1. [VO(C$_{2}$H$_{5}$NO$_{2}$)(OH)$_{2}$(H$_{2}$O)$_{2}$]+ (solvent: water), distorted octahedral, singlet, ligand bound by 1 carboxyl O, protonated at amine N; ligand, in any protonation state: glycinate: ωB97M-V/SMD//B3LYP-D4 with no outer waters Wiberg bond order from V to the ligand's carboxyl O 0.41, Wiberg bond order from V to oxo 2.14, lowest Wiberg bond order from V to hydroxide 0.91, highest Wiberg bond order from V to hydroxide 0.97, lowest Wiberg bond order from V to water 0.14, highest Wiberg bond order from V to water 0.24